Calculated properties

When the neutral C interstitial in Ag5 La3 Zn6 (space group No. 12) (28-atom host supercell) is calculated with r2SCAN+D3(BJ)-ATM, the density of states within about 0.4 eV of the Fermi level is 0.489 states/eV per atom.

When a neutral native Be interstitial in Be1 S4 Te3 Zn6 (space group No. 8) (28-atom host supercell) is calculated with PBEsol, the calculated widest gap near the Fermi level is 0.825 eV and the calculated gap between filled and empty levels is 0.825 eV.

We ran N12 on the (112̄0) surface of Ag1 Te6 Ti3 (space group No. 148) (9.8-Å-thick slab) (remark: doubtful: it includes the strain energy of another functional's geometry) and found that its surface energy is 0.36 J/m².

We ran PBEsol on Mn substituting for Co (site 3 of 3) in Co3 Cu3 Ni1 (space group No. 160) (dopant: Mn, 8.33%) and found that its density of states within about 0.4 eV of the Fermi level is 0.938 states/eV per atom, its spin polarisation near the Fermi level is -53.26 %, its net spin moment of the cell is 21.54 μB and its largest spin moment on one atom is 2.836 μB.